{"formula": "Ag2CdSiS2Se2", "sg": "P1, No. 1", "xc": "HSE06", "calculated band gap [eV]": 1.74}
{"formula": "RhCo2Pt", "sg": "I-4m2, No. 119", "case": "(100) slab, t_film = 5.5 Å", "xc": "HSE06", "calculated band gap [eV]": 0.00}